Simulation summary

According to ωB97X-D3(BJ), gaseous SbCl2Br⁻ (doublet, anion of: bromodichloroantimony) has a maximum Hirshfeld Nα − Nβ on one Cl atom of 0.07 and a Hirshfeld atomic spin population of bromine of 0.05.

According to ωB97X-D3(BJ), gaseous TaCl5(NH3)⁻ (doublet, anion of: amminepentachlorotantalum) has a maximum Hirshfeld Nα − Nβ on one Cl atom of 0.06 and an integrated Hirshfeld spin density on the NH₃ ligand of 0.02.

At the ωB97X-D3(BJ) level, gaseous SiCl3(NSi2H6)⁻ (doublet, anion of: trichloro(disilylamino)silane) shows a maximum Hirshfeld Nα − Nβ on one Cl atom of 0.18 and a Hirshfeld spin population on the disilylamido ligand of 0.05.

According to ωB97X-D3(BJ), gaseous SiCl2(OH) (name: dichloro(hydroxo)silicon) has a maximum Hirshfeld Nα − Nβ on one Cl atom of 0.12 and a Hirshfeld Nα − Nβ for the hydroxo ligand of 0.09.

According to ωB97X-D3(BJ), gaseous GeCl3(NSi2H6)⁻ (doublet, anion of: trichloro(disilylamino)germane) has a maximum Hirshfeld Nα − Nβ on one Cl atom of 0.21 and a Hirshfeld spin population on the disilylamido ligand of 0.05.

At the ωB97X-D3(BJ) level, gaseous TaCl4(NEtMe)⁺ (doublet, cation of: tetrachloro(ethylmethylamido)tantalum) (remark: the ion is at best metastable) shows a maximum Hirshfeld Nα − Nβ on one Cl atom of 0.06 and a spin population on the NMeEt fragment from Hirshfeld analysis of 0.90.

According to ωB97X-D3(BJ), gaseous CH2(SiCl3)2⁻ (doublet, anion of: bis(trichlorosilyl)methane) has a maximum Hirshfeld Nα − Nβ on one Cl atom of 0.18, a lowest integrated spin density on a single Si atom (Hirshfeld partitioning) of 0.01, a maximum Hirshfeld Nα − Nβ on one Si atom of 0.54 and a Hirshfeld ρs(CH₂ group) of 0.03.

At the ωB97X-D3(BJ) level, gaseous SiCl3(NCO)⁺ (doublet, cation of: trichloro(isocyanato)silane) shows a maximum Hirshfeld Nα − Nβ on one Cl atom of 0.29 and a Hirshfeld spin population on the isocyanato ligand of 0.70.